cubic Y3InBr3 (Pm-3m) was studied in r2SCAN+rVV10, where its net magnetic moment equals 0.00 μB per atom.
Within DFT (PBEsol), rhombohedral LiCa3N (R3m) is found to have a net magnetic moment of 0.00 μB per atom.
hexagonal Zr6CoBi2 (P-62m) was studied in r2SCAN meta-GGA, where its net magnetic moment equals 0.00 μB per atom.
rhombohedral CaZr3P4 (R-3m) was studied in r2SCAN meta-GGA, where its net magnetic moment equals 0.00 μB per atom.